DFT results

Calculations on GeSiCSn in P3m1, #156 with LDA+SOC yield a mean density of states in a window of roughly ±0.2 eV centred on E_F of 0.227 states/eV per atom. Calculations on Sc₂InN₃ in P3̄m1, #164 (strained +3.6% in shear between [0001] and [11̄00]) with DFT-LDA yield a calculated band gap of 0.3 eV. Calculations on TaNbN2 in C2/m (-2.4% uniaxial strain along [100]) with r2SCAN meta-GGA yield a maximum first-shell N–neighbour separation r_max of 2.357 Å and an average transverse strain of 0.831 %. Calculations on Ru₂NiCu in R3m, #160 with GGA-PBEsol yield a density ρ of 10.88 g/cc, a mean distance to the closest neighbouring atom of 2.530 Å, a unit-cell edge length a of 2.623 Å, a lattice parameter c of 24.93 Å and a mean distance between the ruthenium site and the 12 closest atoms of 2.609 Å. Calculations on GaAl2AsSb2 in P3m1 with DFT-LDA yield an orientationally averaged effective hole mass (harmonic average) of 0.119 m_e, a Voigt–Reuss–Hill shear modulus of 35.83 GPa, a Young's modulus E in the Hill approximation of 89.91 GPa, a single-crystal elastic constant C11 of 114.9 GPa and a single-crystal elastic constant C12 of 37.31 GPa. Calculations on body-centered cubic metallic silver with GFN1-xTB (tight binding) yield a single-crystal elastic constant C11 of 98.57 GPa, a single-crystal elastic constant C12 of 114.9 GPa and a single-crystal elastic constant C44 of 45.04 GPa. With RPBE, we obtain for YNbO4 in Cmmm an orientationally averaged effective hole mass (harmonic average) of 2.364 m_e. With AM05, we obtain for InLiO in P4/mmm an E_form of -1.1 eV atom⁻¹. With GGA-PBE, we obtain for Ti3Pt3Ge2Si in I-4m2 (+3% biaxial strain in the (001) plane) an effective mass of electrons of 0.50 m_e. Calculations on AuSbSn2O6 in Pmm2 with WC yield a calculated band gap of 0.3 eV. With GGA-PBE, we obtain for YAlO₃ (yttrium monoaluminate) in R3̄c, #167 (+1.5% uniaxial deformation along [0001], cell otherwise fixed) an E_strained − E_unstrained of 2.505 meV/atom and an axial stress under uniaxial loading (tensile positive) of 5.090 GPa. With HSE06 hybrid DFT, we obtain for Ge3Si5 in R3m a calculated band gap of 1.1 eV. With SevenNet-0 (machine-learned potential), we obtain for TaV₂MoSe₆ in R3, #146 (+2.25% biaxial (0001) strain at constant perpendicular cell length) an E_strained − E_unstrained of 8.331 meV/atom and an average of the two in-plane principal stresses (tension taken as positive) of 2.666 GPa. Calculations on WP (tungsten monophosphide) in P6̄m2, #187 (+1.5% biaxial strain parallel to (0001)) with GGA-PBEsol yield a calculated band gap of 0.0 eV. In experiments on unstrained WP (B31, Pnma), the band gap is 0 eV (a metal, no gap). Calculations on a two-dimensional crystal of PtS₂ (platinum disulphide) with PET-OMAD-S (machine-learned potential) (remark: without LO-TO splitting) yield a highest Γ-point phonon frequency of 329 cm⁻¹. Calculations on Co₂AgCu in P2/m, #10 (+2.25% biaxial strain parallel to (001)) with GGA-PBEsol yield a unit-cell edge length a of 4.486 Å, a b lattice parameter of 2.649 Å, a lattice parameter c of 4.504 Å, a density ρ of 9.472 g/cc, a mean distance to the closest neighbouring atom of 2.605 Å and a min. Cu–1NN distance of 2.605 Å.